Calculated properties

crystal & space group & case & theory & remark & result \\
\hline
amorphous form of ZrF4 & - & reaction Zr* + 4 F* + CH4(g) → Zr vacancy + ZrF3(CH3)(g) + HF(g) at a top Zr atom (originally bonded to 6 F), surface unit cell of 1.39 nm² & rev-vdW-DF2//r2SCAN+rVV10 & r2SCAN+rVV10 missed its lab check on which materials etch; one site of one small amorphous model & overall reaction energy per atom removed 4.72 eV \\
antipolar Pbca Hf0.5Zr0.5O2 with a cation-site Si fraction of 3.12% and an uncompensated O-site vacancy fraction of 1.56% & - & zero pressure, one Zr16Hf15SiO63 SQS & r2SCAN+rVV10 & - & volume per cation site 32.98 Å³ \\
gaseous SnCl4(NHMe2) & - & name: tetrachloro(dimethylamine)tin & ωB97M-V//ωB97X-D3(BJ) & - & Cl 3p share of the extra electron's orbital in the relaxed anion 43 %; Sn 5s share of the extra electron's orbital in the relaxed anion 36 %; Sn 5p share of the extra electron's orbital in the relaxed anion 10 %; N 2p share of the extra electron's orbital in the relaxed anion 5 %; root-mean-square radius of the extra electron's orbital in the relaxed anion 2.4 Å \\
5-atom Mo cluster on the bare (001) surface of tetragonal, β-Mo2N-type W2N & - & most favorable lying-down configuration & GGA-PBEsol & the surface is metastable, as it has a lower form & shortest Mo-Mo distance within the cluster 2.43 Å; shortest distance to a surface N atom 2.01 Å; net Bader charge on the cluster 0.31 e; net Hirshfeld spin moment on the cluster 0.0 μB; adhesion energy against the free cluster frozen in this shape (positive if bound) 18.44 eV \\
clean Si0.25Ge0.75(001) 2x1 & - & reaction SiH4(g) → SiH3* + H* (dissociative adsorption) at the two atoms of one dimer (bare Si and bare Si), surface cell area 2.51 nm² & transition-state theory on r2SCAN+rVV10 & this method missed its lab check on barriers; one random arrangement of the alloy & log10 of the rate of crossing the barrier in s⁻¹ (from the gas at 1 Torr, per free site, 300 °C) 3.3; log10 of the rate of crossing the barrier in s⁻¹ (from the gas at 1 Torr, per free site, 400 °C) 3.2; log10 of the rate of crossing the barrier in s⁻¹ (from the gas at 1 Torr, per free site, 500 °C) 3.2; log10 of the rate constant of crossing the barrier in s⁻¹ (from the adsorbed state, 300 °C) 10.1; log10 of the rate constant of crossing the barrier in s⁻¹ (from the adsorbed state, 400 °C) 10.3; log10 of the rate constant of crossing the barrier in s⁻¹ (from the adsorbed state, 500 °C) 10.5 \\
isolated Si⁰–Br⁰ atom pair & - & energetically lowest electronic state obtained & scalar-relativistic r2SCAN & - & energy of the next electron configuration found above the lowest (0.7 Å apart) 0.13 eV; energy of the next electron configuration found above the lowest (0.8 Å apart) 0.41 eV; energy of the next electron configuration found above the lowest (0.9 Å apart) 1 eV \\
NiO(100) at zero adsorbate coverage & - & reaction Ni(acac)2* + 2 H* (on O) → Ni vacancy holding 2 H + Ni(acac)2(g) at a top Ni atom (originally bonded to 5 O), surface unit cell of 1.38 nm² & r2SCAN+rVV10 & not checked against measurements; another spin state is close in energy; crowded by its periodic images & desorption energy of the etch product 2.84 eV \\
H at an O vacancy site in amorphous In Ga oxide with In and Ga in the atomic ratio 1:2 & - & defect charge -1, Ga–H bond of 1.53 Å, H to nearest O 2.24 Å & r²SCAN & a learned potential made the glass; this method's wavenumbers just missed their lab check & highest harmonic wavenumber of H 2046 cm-1; Bader charge of H -0.41 e \\
monoclinic Ni3Ta & - & relaxed using the r2SCAN functional, a the shortest axis and c the longest & HSE & - & mean Fermi velocity 4.79 ×10⁵ m/s \\
wurtzite BeO & - & B substitutional on O & r2SCAN with HSE06 band edges & may be too deep; the host's gap may be too narrow & transition level above valence band (0/-1) 5.55 eV; transition level below conduction band (0/-1) 4.02 eV \\
gas-phase dissociative electron attachment e⁻ + SiF3(OiPr) → SiF2(OiPr)⁻ + F & - & - & B2GP-PLYP-D3(BJ)//ωB97X-D3(BJ) & not checked against measurements & thermochemical threshold energy at 0 K 5.03 eV \\
gas-phase reaction YCl2 → YCl + Cl & - & - & a collision-limit estimate on CCSD(T)//PBE0-D3(BJ) & not checked against measurements & log10 of an upper bound on the high-pressure rate constant in s⁻¹ (200 °C) -35.7; log10 of an upper bound on the high-pressure rate constant in s⁻¹ (300 °C) -26.8; log10 of an upper bound on the high-pressure rate constant in s⁻¹ (400 °C) -20.6 \\
C54 TiSi2 & - & Ge substitutional on Ti & r²SCAN & not checked against measurements & lowest principal value of the elastic dipole (positive if it expands the crystal) -0.4 eV; middle principal value of the elastic dipole (positive if it expands the crystal) 3.9 eV; highest principal value of the elastic dipole (positive if it expands the crystal) 13.2 eV \\
coherently strained V on Fe(100) & - & - & rev-vdW-DF2 & the same calculation in r2SCAN+rVV10 missed its lab check on wetting; the program warned about an electronic state & binding energy per atom of the first monolayer against free atoms (positive if bound) 5.65 eV \\
gas-phase reaction [GeEt2]2 → 2 GeEt2 & - & - & a collision-limit estimate on ωB97M-V//PBE0-D3(BJ) & not checked against measurements; unsure, as CCSD(T) disagrees & log10 of an upper bound on the high-pressure rate constant in s⁻¹ (200 °C) 4.6; log10 of an upper bound on the high-pressure rate constant in s⁻¹ (300 °C) 7.3; log10 of an upper bound on the high-pressure rate constant in s⁻¹ (400 °C) 9.2 \\
amorphous InGaZnO4 of low density (5.24 g/cm³) & - & H atom (neighbours Zn at 1.66 Å (which has 3 O), In at 1.97 Å (4 O); nearest O at 2.55 and 2.59 Å) at an O vacancy holding one H (charge 0; as H on metal; the missing O was bonded to 1 Ga and 2 Zn; nearest metals Ga at 1.7 Å, Zn at 1.8 Å, Zn at 1.8 Å, In at 3.1 Å and Zn at 3.5 Å) & LAK on r2SCAN geometries & not checked against measurements; a learned potential made the glass; it may ionize in a larger cell; this form is never the stable one in HSE06 & isotropic ¹H hyperfine coupling 95 MHz; principal ¹H hyperfine value (smallest in size) 88.0 MHz; principal ¹H hyperfine value (middle in size) 89.0 MHz; principal ¹H hyperfine value (largest in size) 108 MHz \\
W & Im-3m & interstitial C at the coherent twin boundary on (112) & r²SCAN & - & Bader charge of C (on the lowest site in the fault) -1.71 e; distance from C to its nearest atom (on the lowest site in the fault) 2.045 Å; Bader charge of C (far from the fault) -1.67 e; distance from C to its nearest atom (far from the fault) 1.895 Å; relaxation volume (far from the fault) 8.6 Å³ \\
SiMe3Cl adsorbed on GaN(0001), with NH2 on three in four of the top Ga atoms and NH3 on the rest & - & molecularly adsorbed at 0.95 per nm² & rev-vdW-DF2//r2SCAN+rVV10 & not checked against measurements; the slab has an unscreened polarization field & adsorption energy (negative if bound) -0.38 eV \\
hydrogen interstitial at the coincident-site interface joining the tetragonal polymorph of MoSi2(110) to the Ti-terminated TiN(111) face & - & areal solute density 1/0.71 nm⁻², commensurate 4:9 surface cells, θ = 0.1°, ε(TiN) = 0.9%, 0.6% & r²SCAN & not checked against measurements; an idealized interface, with no sites tried inside the TiN; the conductor would break within itself first & free-surface segregation energy from an interstitial site in bulk MoSi2 (negative if bound) (solute on the TiN fracture surface) -2.62 eV \\
MgO & - & K substitutional on Mg, -1 charge state, 1 × 10²⁰ defects per cm³, excluding phonon scattering by free carriers & r2SCAN + T-matrix and Boltzmann transport & this method missed its lab check on dopants that give free carriers; the defect's scattering is probably a little low & lattice thermal conductivity at 300 K (free paths limited by boundaries to 20 nm) 16.4 W/(m K); lattice thermal conductivity at 300 K (free paths limited by boundaries to 100 nm) 25.5 W/(m K); lattice thermal conductivity at 300 K (free paths limited by boundaries to 1000 nm) 34.3 W/(m K) \\
vitreous TiSi2O6 & - & one H2 molecule, static structure, most stable location in one simulation box, center-to-nearest-atom distance in undisturbed glass: 2.41 Å, shortest contact: H···O 2.29 Å & r2SCAN+rVV10 & a learned potential made the glass & Bader charge of the molecule 0.01 e; bond length in the molecule 0.755 Å; largest displacement of an atom of the glass 0.14 Å; strain energy of the glass 0.04 eV \\
Si(100)(2×1) with two F atoms per dimer (one on each Si) & - & etch step (*O)(*Si)(*SiF)SiF + HF(g) → (*O)(*SiF)SiF2 + *SiH (HF breaking the Si-Si back bond; O inserted in one of its back bonds), 1.18 nm² supercell & transition-state theory on HSE06-D3(BJ)//r2SCAN+rVV10 & r2SCAN+rVV10 missed its lab check on barriers & log10 of the rate of crossing the barrier in s⁻¹ (from the gas at 1 Torr, per free site, 25 °C) -17.7; log10 of the rate of crossing the barrier in s⁻¹ (from the gas at 1 Torr, per free site, 250 °C) -8.8; log10 of the rate of crossing the barrier in s⁻¹ (from the gas at 1 Torr, per free site, 600 °C) -3.9; log10 of the rate constant of crossing the barrier in s⁻¹ (from the adsorbed state, 25 °C) -13.8; log10 of the rate constant of crossing the barrier in s⁻¹ (from the adsorbed state, 250 °C) -2.7; log10 of the rate constant of crossing the barrier in s⁻¹ (from the adsorbed state, 600 °C) 3.2 \\
isolated Cl⁰–Br⁰ atom pair & - & lowest state found, referenced to the free atoms & scalar-relativistic LDA & not checked against measurements & interaction energy (0.2 Å apart) 10994.7 eV; interaction energy (0.25 Å apart) 6734.8 eV; interaction energy (0.3 Å apart) 4369.6 eV; interaction energy (0.35 Å apart) 2994.6 eV; interaction energy (0.4 Å apart) 2151.5 eV; interaction energy (0.45 Å apart) 1585.8 eV \\
the sublimation 2 PbBr2(s) → Pb2Br4(g) & - & chain structure, space group Pnma, 4 formula units per primitive cell & rev-vdW-DF2 & this method missed its lab check on differences between like compounds; probably too high, as the crystal has no thermal expansion or disorder; the crystal's vibrations may need more k-points & sublimation entropy at 298 K and 1 bar 212 J/(mol K) \\
ALD surface step BH3* + F* → BH2* + HF* on Mo(110) with 7.1 nm⁻² of preadsorbed F & - & 1.12 nm² surface supercell & rev-vdW-DF2 & the layer rearranges into a higher form than its reference, and a lower one may exist & B-H distance in the transition state (breaking bond) 1.89 Å; H-F distance in the transition state (forming bond) 1.17 Å; magnitude of the transition state's imaginary frequency (rigid slab) 887 cm-1; net Bader charge on the adsorbate in the transition state -0.95 e; zero-point correction to the forward barrier -0.14 eV \\
Lu-doped wurtzite GaN with Lu on 16.7% of cation sites & - & (0001)-oriented film at -2% epitaxial strain, biaxial, one Ga40Lu8N48 special quasirandom structure, uniform switching through the hexagonal layered (h-BN-type) phase & r2SCAN+rVV10 & not checked against measurements & switching barrier 554.5 meV per formula unit; energy of the reversed state relative to the start, with the dopants left in place 2.3 meV per formula unit; spontaneous polarization (half the charge switched along c) 132.3 μC/cm² \\
isolated Na⁰–Sr⁰ atom pair & - & lowest-energy state found, μ > 0 for Sr(δ+) polarity & scalar-relativistic r2SCAN & - & dipole moment (0.2 Å apart) 0.04 D; dipole moment (0.25 Å apart) 0.44 D; dipole moment (0.3 Å apart) 2.76 D; dipole moment (0.35 Å apart) 3.18 D; dipole moment (0.4 Å apart) 3.49 D; dipole moment (0.45 Å apart) 3.58 D \\
Cu & - & substitutional Cd impurity & RPBE & the same calculation in PBEsol missed its lab check & isotropic principal value of the elastic dipole (positive if it expands the crystal) 7.2 eV \\
elementary step CHOH* → COH* + H* on the Ni-terminated (100) surface of δ-Ni2Si (axes b < a < c) & - & - & harmonic transition-state theory on RPBE//rev-vdW-DF2 & - & log10 of the forward rate constant in s⁻¹ (200 °C) 6.9; log10 of the forward rate constant in s⁻¹ (300 °C) 8.1; log10 of the forward rate constant in s⁻¹ (400 °C) 8.9; log10 of the backward rate constant in s⁻¹ (300 °C, per site at unit coverages) 9.7 \\
clean Ru(0001) surface & - & reaction [C4H4S]* + Ru(tmm)(CO)3 → [C4H4S]Ru(tmm)(CO)2* + CO (Ru(tmm)(CO)3 = tricarbonyl(trimethylenemethane)ruthenium) at a full inhibitor layer of thiophene (bound by thiophene → C4H4S*; 2.5 per nm²), less one molecule per cell,, at a gas pressure of 10 Pa, in a 1.57 nm² simulation cell & transition-state theory on r2SCAN+rVV10 & not checked against measurements; from a constrained structure, not a true saddle; other bonds change too; the top may be a constrained point on the way into the layer; with estimated vibrations & log10 of the net rate per site in s⁻¹, ignoring competing reactions (150 °C) 3.0; log10 of the net rate per site in s⁻¹, ignoring competing reactions (250 °C) 2.1; log10 of the net rate per site in s⁻¹, ignoring competing reactions (350 °C) 1.6 \\
CF2 on clean Pt(111) & - & molecularly adsorbed at 0.94 per nm² & vdW-DF2 & - & shortest bond from adsorbate C to surface Pt 2.07 Å \\
amorphous SiO2 with 4.1 OH per nm² & - & full inhibitor layer of 1,2-ethanedithiol (bound by ethanedithiol → C2H5S2* + H*, opening a bond of the surface), 1.45 nm² cell, 3.4 molecules per nm² & rev-vdW-DF2//r2SCAN+rVV10 & r2SCAN+rVV10 missed its lab check on layers' densities and losses; one patch of a glass that a learned potential made; sensitive to the site; the slab has a lower form; this layer may not form & mean reaction energy per molecule -0.43 eV; reaction energy of putting back the most weakly held molecule -0.39 eV \\